Computed values

rhombohedral Al2B5N6P (space group R3m), +3% equibiaxial strain in (0001), other strain components zero by PBEsol → lowest optical-branch frequency at the BZ center (negative for an imaginary mode) 110.7 cm-1